First-principles data

PW91 predicts that orthorhombic Ta2Mo (001) (Fmmm) (20.4 Å film) has a near-Fermi-level density of states (DOS, window half-width ≈ 0.2 eV) of 0.970 states/eV per atom.
GGA-PBEsol predicts that monoclinic FeMoSi2 (001) (P2_1) (14.0 Å film) has a near-Fermi-level density of states (DOS, window half-width ≈ 0.2 eV) of 0.866 states/eV per atom, a spin polarisation near the Fermi level of -7.72 % and a maximum site-projected spin moment of 1.335 μ_B.
GGA-PBE gives monoclinic W3Ge2Si4 (010) (C2/m) (4.6 Å film) a near-Fermi-level density of states (DOS, window half-width ≈ 0.2 eV) of 0.762 states/eV per atom.
BLYP predicts that orthorhombic PtPdGe2 (010) (Pmc2_1) (18.4 Å film) has a near-Fermi-level density of states (DOS, window half-width ≈ 0.2 eV) of 0.420 states/eV per atom.
GGA-PBEsol predicts that tetragonal RuSn2 (101) (I4/mcm) (4.2 Å film) has a near-Fermi-level density of states (DOS, window half-width ≈ 0.2 eV) of 0.875 states/eV per atom.
GGA-PBEsol gives tetragonal ordered Ba0.5Sr0.5Si2 (100) (I-4m2) (6.7 Å film) a near-Fermi-level density of states (DOS, window half-width ≈ 0.2 eV) of 0.452 states/eV per atom.
WC predicts that trigonal ordered In0.5Al0.5As (P-3m1) has a near-Fermi-level density of states (DOS, window half-width ≈ 0.2 eV) of 0.384 states/eV per atom and a ⟨vF⟩ of 6.477 10⁵ m/s.
GGA-PBE gives L12 ZrIr3 (Pm-3m) a near-Fermi-level density of states (DOS, window half-width ≈ 0.2 eV) of 0.710 states/eV per atom and a ⟨vF⟩ of 4.989 10⁵ m/s.
GGA-PBEsol gives tetragonal Nb5CN4 (110) (I4/m) (19.7 Å film) a near-Fermi-level density of states (DOS, window half-width ≈ 0.2 eV) of 0.395 states/eV per atom.
GGA-PBE gives the (110) surface of In (Im-3m) (21.5 Å film) a near-Fermi-level density of states (DOS, window half-width ≈ 0.2 eV) of 0.454 states/eV per atom.
GGA-PBEsol predicts that orthorhombic PdNiSi2 (Pmn2_1) has a near-Fermi-level density of states (DOS, window half-width ≈ 0.2 eV) of 0.290 states/eV per atom.
PBE+D3(BJ) gives hexagonal LiC6 (10-10) (P6/mmm) (11.2 Å film) a near-Fermi-level density of states (DOS, window half-width ≈ 0.2 eV) of 0.281 states/eV per atom.